Calculated properties

r²SCAN with half a core hole predicts that an O atom (neighbours Zn at 2.02 Å (which has 4 O), In at 2.05 Å (5 O), In at 2.25 Å (5 O), In at 2.34 Å (6 O)) in amorphous InGaZnO4 (defect-free, quenched sample 5, 1 eV broadening, energy scale calibrated to ZnO's measured peak) (remark: not checked against measurements; a learned potential made the glass) has a cross section at the 1st of 3 maxima in the O K-edge NEXAFS spectrum of 1.17 Mb, an oxygen K-edge photoabsorption cross section at peak 2 of 3 of 1.02 Mb and a σ$_{abs}$ at the 3rd of 3 O K-edge peaks of 0.55 Mb.